compound & system & functional & remark & result \\
\hline
Ge(100)-(2×1), with one H on each dimer atom & etch step (*Ge)2(*GeH)GeF + HF(g) + H2O(g) → (*Ge)(*GeH)GeF2 + *GeH + H2O(g) (HF breaking the Ge-Ge back bond, with H2O as the proton's relay), 1.28 nm² cell & HSE06-D3(BJ)//r²SCAN+rVV10 with a ωB97M-V cluster correction & not checked against measurements & co-adsorption energy of the two reactant molecules (negative if bound) -0.97 eV; energy of the separated products relative to the separated reactants 0.08 eV; reaction energy from separated reactants to adsorbed products -0.37 eV; desorption energy of the gas-phase product 0.45 eV \\
Si$_{0.5}$Ge$_{0.5}$(100)-(2×1):H (one H per dimer atom) & etch step (*Si)2Ge(OH)2 + H2O(g) + H2O(g) → (*Si)Ge(OH)3 + *SiH + H2O(g) (H2O breaking the Ge-Si back bond, with a second H2O as the proton's relay; once the site has reacted with 1 H2O), at the germanium atom that originally has 1.79 and 1.81 Å Ge-O bonds and 2.40 and 2.41 Å Ge-Si bonds, losing the 2.40 Å bond, 1.22 nm² per cell & RPBE//r²SCAN+rVV10 & not checked against measurements; one random arrangement of the alloy & co-adsorption energy of the two reactant molecules (negative if bound) -0.44 eV; energy of the separated products relative to the separated reactants 0.55 eV; reaction energy from separated reactants to separated products at the most favorable site found 0.39 eV; reaction energy from separated reactants to adsorbed products 0.40 eV; desorption energy of the gas-phase product 0.15 eV \\
α-cristobalite SiO$_2$(101) with 4.9 single Si-OH groups per nm² & reaction O-GaMe2* + H2O + H2O → O-GaMe(OH)* + CH4 + H2O (co-reactant's ligand exchange; following O-H* + GaMe3 → O-GaMe2* + CH4; the grafted Ga is bonded to one O and one OH of the surface), in-plane supercell area 1.63 nm² & ωB97M-V//r²SCAN+rVV10 & not checked against measurements & co-adsorption energy of both molecules before reaction, negative if bound -1.45 eV; overall reaction energy, from separated reactants to separated products -1.07 eV; reaction energy from separated reactants to adsorbed products, before desorption -2.05 eV; energy required to desorb both gaseous products 0.98 eV \\
β-Si$_3$N$_4$(0001) with NH$_2$ and NH coverages of 6.0 and 6.0 nm⁻² & etch step (*N)2(*NH)SiCl + HF(g) + H2O(g) → (*N)2(*NH)SiF + HCl(g) + H2O(g) (HF replacing Cl, with H2O as the proton's relay), A$_{cell}$ = 1.50 nm² & HSE06-D3(BJ)//r²SCAN+rVV10 & not checked against measurements & co-adsorption energy of the two reactant molecules (negative if bound) -1.10 eV; energy of the separated products relative to the separated reactants -0.40 eV; reaction energy from separated reactants to adsorbed products -1.18 eV; energy required to desorb both gaseous products 0.78 eV \\
Si(111) surface with each topmost Si atom bonded to one H atom & etch step (*Si)SiH2F + HF(g) + H2O(g) → *SiH + H2O(g) + SiH2F2(g) (HF breaking the last Si-Si back bond, with H2O as the proton's relay), A$_{cell}$ = 1.15 nm² & HSE06-D3(BJ)//r²SCAN+rVV10 with a ωB97M-V cluster correction & not checked against measurements & co-adsorption energy of the two reactant molecules (negative if bound) -0.73 eV; energy of the separated products relative to the separated reactants -1.28 eV; reaction energy from separated reactants to adsorbed products -1.72 eV; energy required to desorb both gaseous products 0.44 eV \\
non-crystalline HfO$_2$ with 6.7 F atoms per square nanometre & etch step *HfF4 + *O + HF(g) + H2O(g) → *HfF4-F + *O-H + H2O(g) (HF splitting its H-F bond over HfF4 and O, with H2O as the proton's relay), site with one Hf atom initially bonded to three O (1.96, 2.03, 2.03 Å) and four F (2.16, 2.18, 2.25, 2.43 Å), 1.19 nm² surface cell & HSE06-D3(BJ)//r²SCAN+rVV10 & not checked against measurements; one patch of a glass that a learned potential made; one site of one small amorphous model; the surface is metastable, as it has a lower form & co-adsorption energy of both molecules before reaction (negative if bound) -1.85 eV \\
hydroxylated monoclinic ZrO2(-111), with 4.5 bridging OH per nm² & etch step *Zr + *OH + HF(g) + NH3(g) → *Zr-F + H2O(g) + NH3(g) (HF turning OH into H2O, with NH3 as the proton's relay), 1.33 nm² cell & ωB97M-V//r²SCAN+rVV10 & not checked against measurements & co-adsorption energy of both molecules before reaction (negative if bound) -1.85 eV; net reaction energy including product desorption, relative to the separated reactants -0.47 eV; reaction energy from the separated reactants to the adsorbed products, before desorption -2.24 eV; E$_{des}$ of both gaseous products 1.77 eV \\
AlN(10$\bar{1}$0) fully covered by NH$_2$ on the top Al sites and H on the top N sites, one per site & reaction N-AlMe(OiPr)* + NH3 + NH3 → N-Al(NH2)(OiPr)* + CH4 + NH3 (co-reactant's ligand exchange; following N-H* + AlMe2(OiPr) → N-AlMe(OiPr)* + CH4; the grafted Al is bonded to one N and one NH2 of the surface), in-plane supercell area 0.93 nm² & ωB97M-V//r²SCAN+rVV10 & not checked against measurements & co-adsorption energy of both molecules before reaction, negative if bound -0.87 eV; overall reaction energy, from separated reactants to separated products -0.16 eV; reaction energy at the most stable site found, from separated reactants to separated products -1.06 eV; reaction energy from separated reactants to adsorbed products, before desorption -0.84 eV; energy required to desorb both gaseous products 0.68 eV \\
a-Al$_2$O$_3$, surface OH number density = 7.2 per nm² & etch step *Al + *OH + HF(g) + HF(g) → *Al-F + HF(g) + H2O(g) (HF turning OH into H2O, with a second HF as the proton's relay), 1.11 nm² slab cell & rev-vdW-DF2//r²SCAN+rVV10 & not checked against measurements; one patch of a glass that a learned potential made; other bonds change too; the surface is metastable, as it has a lower form & co-adsorption energy of both molecules before reaction (negative if bound) -1.57 eV \\
InP(100)-(2×2), ending in P dimers with one H each & etch step *In + *PH + HF(g) + NH3(g) → *In-F + *PH-H + NH3(g) (HF splitting its H-F bond over In and PH, with NH3 as the proton's relay), 1.39 nm² slab cell & HSE06-D3(BJ)//r²SCAN+rVV10 & not checked against measurements & co-adsorption energy of both molecules before reaction (negative if bound) -1.15 eV; net reaction energy including product desorption, relative to the separated reactants -0.35 eV; reaction energy from the separated reactants to the adsorbed products, before desorption -0.65 eV; desorption energy (E$_{des}$) of the gas-phase product 0.30 eV \\
GaAs(110), with one OH on each top Ga and one H on each top As & etch step *Ga + *OH + HF(g) + H2O(g) → *Ga-F + H2O(g) + H2O(g) (HF turning OH into H2O, with H2O as the proton's relay), 1.35 nm² slab cell & HSE06-D3(BJ)//r²SCAN+rVV10 & not checked against measurements; the surface is metastable, as it has a lower form & co-adsorption energy of both molecules before reaction (negative if bound) -1.30 eV; net reaction energy including product desorption, relative to the separated reactants 0.08 eV; reaction energy from the separated reactants to the separated products, at the best site found -0.35 eV; reaction energy from the separated reactants to the adsorbed products, before desorption -1.36 eV \\